Calculated properties

Task: estimate the DD-r2SCANH result for Cs2MgSiTe4 in I-42m.
Answer: computed direct band gap 3.070 eV

Q: What does DFT (PBEsol) give for orthorhombic TiSi₃C₄ in Pmm2 (+1% biaxial strain in the (001) plane, other dimensions held)?
A: The computed direct band gap is 1.474 eV.